First-principles data

Task: estimate the r²SCAN result for lithium selenide in I4₁md.
Answer: crystal density 2.77 g/cm^3, energy above the convex hull of competing phases 183 meV/atom and atomisation energy per atom 3.14 eV/atom
In the lab, Li2Se (Fm-3m) shows a cohesive energy of 224 kcal/mol, or 3.24 eV per atom (298 K). In the lab, Li2Se (fluorite, Fm-3m) shows a density of 2.83 g/cm³ (X-ray).

Task: estimate the r²SCAN+U result for La₄NiMn₃O₁₂ in R3̄.
Answer: crystal density 6.80 g/cm^3 and energy above the convex hull of competing phases 2 meV/atom

Task: estimate the r²SCAN result for K₂Nb₃SbO₁₁ in C2/c.
Answer: crystal density 5.17 g/cm^3 and atomisation energy per atom 5.79 eV/atom

Task: estimate the r²SCAN result for KMgH3 in Pm-3m.
Answer: crystal density 1.73 g/cm^3, energy above the convex hull of competing phases -17 meV/atom and atomisation energy per atom 2.27 eV/atom

Task: estimate the r²SCAN result for NiZrWN₄ in P4₁22 (no spin).
Answer: crystal density 8.09 g/cm^3, atomisation energy per atom 5.96 eV/atom and density of states at the Fermi level 0.66 per eV per atom

Task: estimate the r²SCAN+rVV10 result for SnSb₂Se₃S in R3m.
Answer: crystal density 5.69 g/cm^3, energy above the convex hull of competing phases 36 meV/atom and atomisation energy per atom 3.21 eV/atom

Q: What does r²SCAN give for CuGaSi₂ in I4/mmm?
A: The crystal density is 5.05 g/cm^3, the energy above the convex hull of competing phases is 227 meV/atom, the atomisation energy per atom is 3.85 eV/atom and the density of states at the Fermi level is 0.30 per eV per atom.

Q: What does r²SCAN give for Nb₂SiO in P4/mmm?
A: The crystal density is 6.48 g/cm^3, the energy above the convex hull of competing phases is 335 meV/atom, the atomisation energy per atom is 6.29 eV/atom and the density of states at the Fermi level is 0.55 per eV per atom.

Q: What does PBEsol give for BaAs₂O₆ in P4₁32?
A: The crystal density is 5.39 g/cm^3 and the energy above the convex hull of competing phases is 59 meV/atom.

Q: What does r²SCAN+rVV10 give for CuGa₂RhS₅ in Cm?
A: The crystal density is 4.54 g/cm^3, the energy above the convex hull of competing phases is -3 meV/atom and the atomisation energy per atom is 4.22 eV/atom.

Task: estimate the r²SCAN result for BaGa₂TiO₆ in C2/c.
Answer: crystal density 5.25 g/cm^3, energy above the convex hull of competing phases 49 meV/atom and atomisation energy per atom 5.64 eV/atom

Q: What does r²SCAN give for NaPdZn in Amm2?
A: The crystal density is 4.99 g/cm^3, the energy above the convex hull of competing phases is 24 meV/atom, the atomisation energy per atom is 2.59 eV/atom and the density of states at the Fermi level is 0.28 per eV per atom.

Task: estimate the r²SCAN result for LaMo₃N₅ in Pbcm (no spin).
Answer: crystal density 7.48 g/cm^3, atomisation energy per atom 5.90 eV/atom and density of states at the Fermi level 0.15 per eV per atom

Q: What does r²SCAN give for Rh2Se3 in R-3?
A: The crystal density is 7.44 g/cm^3, the energy above the convex hull of competing phases is 45 meV/atom, the atomisation energy per atom is 4.15 eV/atom and the density of states at the Fermi level is 0.20 per eV per atom.

Q: What does r²SCAN give for NdYSc₂O₆ in I4̄m2?
A: The crystal density is 4.46 g/cm^3 and the energy above the convex hull of competing phases is 167 meV/atom.

Task: estimate the r²SCAN result for Zn₃MnVN₄ in C2.
Answer: crystal density 5.55 g/cm^3, energy above the convex hull of competing phases 62 meV/atom, atomisation energy per atom 3.96 eV/atom and density of states at the Fermi level 0.11 per eV per atom

Task: estimate the r²SCAN+rVV10 result for Cu2HfRuS5 in P1 (no spin).
Answer: crystal density 5.94 g/cm^3, atomisation energy per atom 4.95 eV/atom and density of states at the Fermi level 0.55 per eV per atom

Q: What does r²SCAN give for Fe₂CoCu in P4/mmm?
A: The crystal density is 8.32 g/cm^3, the energy above the convex hull of competing phases is 154 meV/atom, the atomisation energy per atom is 4.46 eV/atom and the density of states at the Fermi level is 0.53 per eV per atom.

Q: What does r²SCAN give for Be₂AlF₇ in R3̄?
A: The crystal density is 2.35 g/cm^3 and the energy above the convex hull of competing phases is 7 meV/atom.

Q: What does r²SCAN give for U₃N₅ in P1̄?
A: The crystal density is 11.40 g/cm^3, the energy above the convex hull of competing phases is -2 meV/atom, the atomisation energy per atom is 6.71 eV/atom and the density of states at the Fermi level is 0.20 per eV per atom.

Task: estimate the r²SCAN result for SrGa₂Si₂ in Pnma (no spin).
Answer: crystal density 4.31 g/cm^3, atomisation energy per atom 3.68 eV/atom and density of states at the Fermi level 0.135 per eV per atom

Q: What does r²SCAN give for Nb₂MoZn₆ in P3̄m1?
A: The crystal density is 8.66 g/cm^3, the energy above the convex hull of competing phases is 2 meV/atom, the atomisation energy per atom is 3.22 eV/atom and the density of states at the Fermi level is 0.46 per eV per atom.

Task: estimate the r²SCAN result for In₃C₂F in Pm.
Answer: crystal density 5.53 g/cm^3, atomisation energy per atom 4.48 eV/atom and density of states at the Fermi level 0.18 per eV per atom

Q: What does r²SCAN give for Co2IrAl4 in I4/mmm?
A: The crystal density is 7.26 g/cm^3, the atomisation energy per atom is 4.98 eV/atom and the density of states at the Fermi level is 0.271 per eV per atom.